First-principles data

When Mg2Cu2Zn (C2/c) is calculated with r2SCAN, the elastic stiffness C11 is 136 GPa, the elastic stiffness C12 is 52.8 GPa, the elastic stiffness C13 is 57.5 GPa, the elastic stiffness C22 is 105 GPa, the elastic stiffness C23 is 59.4 GPa and the elastic stiffness C33 is 98.0 GPa.